| Crystal | Space group | System | Functional | Remark | Minimum incident Xe ion energy to transfer the threshold displacement energy (any surviving defect) [eV] | Threshold electron energy for any lasting knock-on damage [keV] |
|---|---|---|---|---|---|---|
| AlN | P63mc | recoiling N atom, wurtzite structure, bonded to 4 Al, 192-atom cell at 0 K, kicked about 3° off [11-20], 38° from pointing at a bonded neighbour, on a line that passes 0.2 Å from the N atom 3.1 Å ahead | r2SCAN molecular dynamics | not checked against measurements; from the kinematics of one head-on collision with a free atom | 56.5 | 113 |
| Si3N4 | - | N primary knock-on atom (PKA), β-Si3N4 structure, on a threefold axis, bonded to 3 Si, 182-atom cell at 0 K, kicked along [-0.81 1 -0.19 -0.42], 18° from pointing at a bonded neighbour, on a line that passes 0.6 Å from the Si atom 1.6 Å ahead | r2SCAN molecular dynamics | not checked against measurements; from the kinematics of one head-on collision with a free atom | 89.3 | 170 |
| C | No. 227 | C primary knock-on atom (PKA), struck atom bonded to 4 C, 184 atoms per cell, 0 K, momentum transfer along [-1 -0.52 -0.09], 43° off the direction to a bonded atom, C lying 2.4 Å downrange at a lateral offset of 0.8 Å | r2SCAN molecular dynamics | not checked against measurements; from the kinematics of one head-on collision with a free atom | 122 | 175 |
| HfO2 | - | O primary knock-on atom (PKA), monoclinic baddeleyite structure, axes a < b < c, β = 99°, bonded to 4 Hf, 192-atom cell at 0 K, kicked along [-1 0.34 0.28], 20° from pointing at a bonded neighbour, on a line that passes 0.7 Å from the Hf atom 2.0 Å ahead | r2SCAN molecular dynamics | this method missed its lab check in oxides; the pseudopotentials are a few % off in the closest collision; from the kinematics of one head-on collision with a free atom | 73.3 | 177 |
| SiO2 | - | O primary knock-on atom (PKA), α-quartz type, PKA coordinated by 2 Si, 180-atom supercell, 0 K, recoil direction [-0.02 0.02 0.01 -1], 43° from the direction to a bonded neighbor, impact parameter 1.1 Å with the Si atom 1.2 Å ahead | r2SCAN molecular dynamics | this method missed its lab check in oxides; from the kinematics of one head-on collision with a free atom | 55.8 | 139 |
| Al2O3 | - | Al primary knock-on atom (PKA), structure: corundum, PKA coordination: 6 O, cell: 190 atoms, temperature: 0 K, recoil angle to [10-10]: ~3°, angle from head-on to a bonded neighbor: 37°, impact parameter: 0.6 Å (Al atom 2.7 Å ahead) | r2SCAN molecular dynamics | this method missed its lab check in oxides; from the kinematics of one head-on collision with a free atom | 150 | 641 |
| Si | No. 227 | Si primary knock-on atom (PKA), struck atom bonded to 4 Si, 144 atoms per cell, 0 K, momentum transfer along [0.83 -0.98 -1], 5° off the direction to a bonded atom, Si lying 2.4 Å downrange at a lateral offset of 0.2 Å | r2SCAN molecular dynamics | not checked against measurements; may be too low, as the damage wasn't relaxed; from the kinematics of one head-on collision with a free atom | 23.6 | 153 |
| MgO | No. 225 | Mg primary knock-on atom (PKA), struck atom bonded to 6 O, 184 atoms per cell, 0 K, momentum transfer along [-0.1 0.11 -1], 8° off the direction to a bonded atom, O lying 2.1 Å downrange at a lateral offset of 0.3 Å | r2SCAN molecular dynamics | this method missed its lab check in oxides; from the kinematics of one head-on collision with a free atom | 176 | 635 |